| compound | symmetry | system | functional | remark | result |
|---|---|---|---|---|---|
| calcite-type ScBO3 | - | - | vdW-DF-cx | - | hole mass (harmonic mean over directions) 1.721 m_e |
| monoclinic Sb4S3Se3 | P21/m | - | rSCAN | - | hole mass (harmonic mean over directions) 0.836 m_e |
| rhombohedral GaIn2YO6 | R3 | +1% uniaxial strain parallel to [1-100] | PBE | doubtful | hole mass (harmonic mean over directions) 1.859 m_e |
| Li2HfWO6 | P4/m | - | PBEsol | doubtful | hole mass (harmonic mean over directions) 0.539 m_e |
| InGaS2 | - | sheet | PW91 | doubtful | hole mass (harmonic mean over directions) 2.439 m_e |
| trigonal K3As5O9 | P31m | - | r2SCAN | doubtful | hole mass (harmonic mean over directions) 2.147 m_e |
| K5SnAs3 | P21/c | +1% biaxial strain in the (001) plane, other dimensions held | PBEsol | doubtful | hole mass (harmonic mean over directions) 0.374 m_e |
| tetragonal YHF2 | P4/mmm | - | PBE | doubtful | hole mass (harmonic mean over directions) 0.806 m_e |
| rhombohedral InAlO3 | R32 | - | PBE | doubtful | hole mass (harmonic mean over directions) 1.709 m_e |
| BaSrZr2O6 | Amm2 | - | PBEsol | doubtful | hole mass (harmonic mean over directions) 1.250 m_e |
| orthorhombic Ga2InSc2Y2N7 | Imm2 | biaxially strained by +2% in the (010) plane, cell otherwise fixed | PBEsol | - | hole mass (harmonic mean over directions) 0.426 m_e; energy relative to the unstrained cell 13.11 meV/atom; mean in-plane stress, positive in tension 8.363 GPa |
| orthorhombic TiHf3O8 | Amm2 | - | r2SCAN | doubtful | hole mass (harmonic mean over directions) 1.481 m_e |